Calculated properties

At the r2SCAN+rVV10 level, the band of the bend of OH bonded to B and Hf (the higher in wavenumber of 2 such; one mode per cell) at the reacting site after the step B-O-H* + HfCl4 → B-O-HfCl3* + HCl (earlier: BCl3 binds at O-H and loses Cl as HCl, then H2O replaces the grafted group's Cl with OH, releasing HCl (twice)) on Q³ α-cristobalite SiO2(101) surface (4.9 SiOH nm⁻²) (cell area 1.6 nm²) (remark: the product may have lower forms) shows a contribution of the assigned motion to the band of 58 %.
According to G0W0@ωB97X-D3(BJ)//ωB97X-D3(BJ), gaseous Cu(acac)(NMe3) (name: (acetylacetonato)(trimethylamine)copper) (remark: not checked against measurements) has a binding energy of occupied level 7, counted from the highest, with levels of like energy grouped of 10.1 eV, a binding energy of occupied level 8, counted from the highest, with levels of like energy grouped of 11.2 eV, a binding energy of occupied level 9, counted from the highest, with levels of like energy grouped of 11.6 eV, a binding energy of occupied level 10, counted from the highest, with levels of like energy grouped of 12.3 eV, a binding energy of occupied level 11, counted from the highest, with levels of like energy grouped of 13.0 eV and a binding energy of occupied level 12, counted from the highest, with levels of like energy grouped of 13.1 eV.
At the r2SCAN level, the Ag interstitial defect in hydrogenated a-C with 36 at.% H (0 charge state, average over supercells) (remark: not checked against measurements; the glass is a bond-switching model; charge or spin leaves the guest in some cells; may be too low, as a lower state was found; a lower path may be missing) shows a migration barrier over 10 Å from the lowest-energy site of 1.33 eV.
According to r2SCAN ΔSCF on HSE06 geometries, an added F atom (bonded to 2 Ga at 1.92 to 1.94 Å with an angle of 141°; 2.2 Å into the GaN from the interface at the Ga face (0001) of GaN) at an N vacancy with added F (charge 0; 2.2 Å into the GaN from the interface at the Ga face (0001) of GaN) in a stack of pseudomorphic Al0.25Ga0.75N layer on a GaN(0001) substrate (remark: atoms' shifts narrowly missed their lab check; one small model of the interface; the alloy is an ordered stand-in) has a F 1s BE referenced to the GaN VBM (calibrated to a single experimental peak) of 684.04 eV.
According to r2SCAN ΔSCF on r2SCAN+rVV10 geometries, a Cl atom (in Cl5Si2; bonded to Si; Cl-Si 2.23 Å) of the adsorbed product of the step O-H* + Si2Cl6 → O-Si(SiCl3)Cl2* + HCl (SiCl3 = trichlorosilyl) on hydroxylated monoclinic HfO2(001), with 7.6 bridging OH per nm² (coverage 0.95 per nm²) (remark: its lab check passed, but had no case like this; the product may have lower forms) has a BE(Cl 2p3/2) relative to E_vac of the surface prior to adsorption (single-line experimental calibration) of 203.19 eV.
At the LAK on r2SCAN geometries level, an O atom (bonded to 1 Ga and 2 Zn; 3.23 Å from the defect) at an O vacancy holding one H (charge +1; as H on metal; the missing O was bonded to 3 Ga; nearest metals Ga at 1.8 Å, Ga at 1.9 Å, Ga at 2.9 Å, Ga at 3.5 Å and Zn at 3.5 Å) in amorphous Ga-Zn oxide (Ga:Zn = 2:1) (remark: such values missed their lab check; a learned potential made the glass) shows a ¹⁷O C_Q of 4.77 MHz.
At the B2GP-PLYP-D3(BJ)//ωB97X-D3(BJ) level, the gas-phase dissociation Y(OH)(OiPr)2 → Y(OH)(OiPr) + OiPr (remark: not checked against measurements) shows a D_0 of 4.85 eV.
At the rev-vdW-DF2//r2SCAN+rVV10 level, the reaction 1/2 O2(g) → O(surface) on clean (100) surface of cubic TaN after uptake of 7.8 O atoms/nm² (0.77 nm² surface cell) (remark: not checked against measurements; a rebuilt layer, which a real surface needn't reach; r2SCAN+rVV10's magnetism here may be an artefact; the starting surface has a lower form) shows a mean reaction energy between zero coverage and this coverage of -4.13 eV and a mean energy of reaction for raising the coverage from 5.2 per nm² to this value of -4.45 eV.
According to PBEsol, perovskite BaTiO3 with 4 Ba replaced by La and 4 Ti by Sc in a supercell of 8 formula units (one SQS, stress-free, space group Cc, pseudocubic axes a ≤ b ≤ c, single domain at 0 K and fixed strain) (remark: the same calculation in r2SCAN+rVV10 missed its lab check; the cell is polar, so this may be a frozen ferroelectric's response) has a mean static dielectric constant ε0 of 53.3, a total (electronic + ionic) dielectric constant along a of 54.4, a static dielectric constant along b of 54.4 and a static k value in the c direction of 51.1.
According to RPBE ΔSCF on r2SCAN+rVV10 geometries, a B atom (in B2H5; bonded to 3 H and B, and to 3 Mo of the surface) of the adsorbed product of the step B2H6 → H* + B2H5* (B2H6 dissociates at its B-H bond) on bare Mo(110) surface (surface coverage 0.89 nm⁻²) (remark: its lab check passed, but had no case like this; the product may have lower forms) has a binding energy of the B 1s photoemission line (zero at the Fermi level, calibrated using one measured line) of 189.84 eV.
According to HISS, the P_O defect in wurtzite ZnO (overall spin moment 0 μB when the defect charge is +1, 1 μB when it is 0) (remark: one charge is never the lowest (negative U); a lower electronic state was found; from an extrapolated curve; such values missed their lab check) has an E_rel (q = 0, from the q = +1 geometry) of 3.22 eV.
According to PBEsol, an individual N atom on the (111) surface of Rh (remark: the same calculation in r2SCAN+rVV10 missed its lab check on barriers) has an Ed (hopping, easiest direction) of 0.764 eV.